Computed values

Crystal	Case	Theory	Remark	Result
Ge(001)-2x1:H	reaction GeH3SiH3(g) + H* → SiH3* + GeH4(g) (exchange with a surface group; the molecule's Si atom gives one of its own H atoms to the leaving group, and takes the surface's) at a surface Ge atom, 2.56 nm² surface cell	rev-vdW-DF2//r2SCAN+rVV10	not checked against measurements	pre-reaction adsorption energy, negative when bound -0.34 eV; net reaction energy including product desorption, from separated reactants to separated products -0.30 eV; ΔE_rxn from the separated reactants to the adsorbed products, prior to desorption -0.45 eV; desorption energy E_des (gaseous product) 0.15 eV
α-cristobalite SiO2(101) with a single-silanol density of 4.9 nm⁻²	reaction OH* + NH3 → NH2* + H2O (surface group's replacement), 1.63 nm² supercell	HSE06-D3(BJ)//r2SCAN+rVV10	not checked against measurements	reactant E_ad (negative for exothermic adsorption) -0.71 eV; reaction energy after byproduct desorption, relative to the separated reactants 0.39 eV; reaction energy from separated reactants to separated products at the most favorable site found 0.34 eV; energy of the adsorbed products relative to the separated reactants, prior to desorption -0.33 eV; desorption energy of the gaseous byproduct 0.72 eV
amorphous InGaZnO4 with 6.9 OH per nm²	reaction O-H* + InCl3 → O-InCl2* + HCl (first ligand exchange), 1.16 nm² cell	HSE06-D3(BJ)//r2SCAN+rVV10	not checked against measurements; a more strongly bound state lies off this path; one patch of a glass that a learned potential made; the gas binds more strongly elsewhere, from where a barrier would be higher	reactant E_ad (negative for exothermic adsorption) -2.31 eV
hydroxylated (110) face of rutile SnO2 with 4.7 terminal OH and 4.7 bridging OH per nm²	reaction O-Sn(tBu)(NMe2)2* + H2O → O-Sn(tBu)(NMe2)(OH)* + HNMe2 (co-reactant's ligand exchange; following O-H* + Sn(tBu)(NMe2)3 → O-Sn(tBu)(NMe2)2* + HNMe2; the grafted Sn is bonded to one O of the surface), 1.29 nm² surface cell	RPBE//r2SCAN+rVV10	not checked against measurements; sensitive to the slab's thickness	pre-reaction adsorption energy, negative when bound -0.17 eV; reaction energy at the most stable site found, from separated reactants to separated products -0.76 eV
monolayer MoS2, with one top S in 16 missing	reaction WF6 → WF5* + F* (dissociative adsorption), 1.40 nm² surface cell	rev-vdW-DF2//r2SCAN+rVV10	not checked against measurements	pre-reaction adsorption energy, negative when bound -0.26 eV; product energy referenced to the separated reactants 0.65 eV
clean (-111) facet of monoclinic HfO2	reaction SiH2(NEt2)2 → SiH2(NEt2)* + NEt2* (dissociative adsorption), 1.31 nm² surface cell	HSE06-D3(BJ)//r2SCAN+rVV10	not checked against measurements	pre-reaction adsorption energy, negative when bound -2.13 eV; product energy referenced to the separated reactants -2.02 eV; energy of reaction from isolated reactants to product, at the best site identified -2.60 eV
bare Co(0001)	reaction CoCp2 → Co(C5H5)* + C5H5* (dissociative adsorption), 0.84 nm² cell	r2SCAN+rVV10	not checked against measurements	pre-reaction adsorption energy, negative when bound -1.24 eV; product energy referenced to the separated reactants -2.95 eV; energy of reaction from isolated reactants to product, at the best site identified -3.00 eV
fluorinated (0001)-oriented alpha-phase Al2O3, fluorine areal density 15.3×10¹⁴ cm⁻²	ligand transfer F* + Si(CH3)3(OCH3) → OCH3* + SiF(CH3)3, which hands OCH3 to a top Al atom (originally bonded to 3 O and 3 F), 1.37 nm² surface cell	r2SCAN+rVV10	not checked against measurements	binding energy of the reactant on the surface before reaction (negative if bound) -0.42 eV; ΔE_rxn (separated reactants → separated products, lowest-energy surface configuration found) -0.38 eV